r2SCAN+rVV10 with HSE06 band edges run on NiS(10-11)/RbPrSe2(10-14) (remark: this method failed a lab check: a barrier's change between two metals on one substrate; 4f levels left out) finished: barrier height Φ_Bn = 1.32 eV, barrier height Φ_Bp = 1.19 eV
r2SCAN+rVV10 with HSE06 band edges run on Sb(0001) on SiC(11−20) (4H type) finished: barrier height Φ_Bn = 1.53 eV
r2SCAN with HSE06 band edges run on PdGe on GaSb(110) (remark: this method failed a lab check: a barrier's change between two contacts on one III–V crystal; this method failed a lab check: a barrier's change between two nitrides or other such compounds on Si or Ge) finished: barrier height Φ_Bn = 0.46 eV, barrier height Φ_Bp = 0.08 eV
r2SCAN with HSE06 band edges run on 4H-SiC(0001)/VRh interface (remark: this method failed its lab check) finished: barrier height Φ_Bn = 1.55 eV, barrier height Φ_Bp = 1.59 eV
r2SCAN with hybrid band edges run on a-Sr0.8Al0.2O1.1 gate dielectric on GaN (remark: a learned potential made the glass; this method failed a lab check: barrier for electrons) finished: conduction band offset (insulator relative to the semiconductor) = 1.475 eV
r2SCAN meta-GGA run on B in place of Si at the interface of NiSi(010) on Si(001), 1.69×10¹⁴ per cm² (remark: an idealized interface; this method failed its lab check) finished: electron SBH = 0.62 eV, Schottky barrier height for holes = 0.16 eV
r2SCAN+rVV10 with HSE06 band edges run on RuAl(110) on β-NaFeO2-type MgSiN2(100) finished: barrier height Φ_Bn = 3.12 eV
r2SCAN with HSE06 band edges run on PdCoO2 on c-BN(001) (remark: this method failed its lab check) finished: barrier height Φ_Bn = 4.80 eV, barrier height Φ_Bp = 0.98 eV
r2SCAN+rVV10 with HSE06 band edges run on Fm-3m Th(110) on F-43m ZnTe(110) (remark: this method failed a lab check: a barrier's change between two metals on one substrate) finished: barrier height Φ_Bn = 0.98 eV, barrier height Φ_Bp = 1.05 eV
r2SCAN+rVV10 with HSE06 band edges run on HfW2(100)/Bi2Ti4O11(100) (remark: this method failed a lab check: a barrier's change between two metals on one substrate) finished: barrier height Φ_Bn = 0.41 eV, barrier height Φ_Bp = 3.15 eV
r2SCAN with HSE06 band edges run on Si(111)/NiSi2 interface, with W segregated at the interface (remark: this method failed its lab check) finished: barrier height Φ_Bn = 0.64 eV, barrier height Φ_Bp = 0.48 eV
HSE06 hybrid DFT run on Pt in place of Ti at the interface of C49-TiSi2(021) on Si(110), 1.19×10¹⁴ per cm² (remark: another sort of site lies lower; a nearly equal site gives another shift; an idealized interface; the same calculation in r2SCAN failed its lab check) finished: electron SBH = 0.51 eV, Schottky barrier height for holes = 0.64 eV
r2SCAN+rVV10 with HSE06 band edges run on ScAl3(100)/SrMg2N2(10-11) (remark: this method failed a lab check: a barrier's change between two metals on one substrate) finished: barrier height Φ_Bn = 1.79 eV, barrier height Φ_Bp = 1.15 eV
r2SCAN+rVV10 with HSE06 band edges run on 1T-TaSe2/monolayer SnS2 junction (remark: this method failed a lab check: a barrier's change between two contacts, against spectra) finished: barrier height Φ_Bn = 0.297 eV, barrier height Φ_Bp = 2.167 eV
r2SCAN+rVV10 with HSE06 band edges run on Fd-3m HfW2(110) on Ima2 Ca2Ga2O5(010) (remark: this method failed a lab check: a barrier's change between two metals on one substrate) finished: barrier height Φ_Bn = 0.56 eV, barrier height Φ_Bp = 3.45 eV
r2SCAN+rVV10 with HSE06 band edges run on YB4(100)/CaZn2As2(0001) (remark: this method failed a lab check: a barrier's change between two metals on one substrate) finished: barrier height Φ_Bn = 0.21 eV, barrier height Φ_Bp = 1.01 eV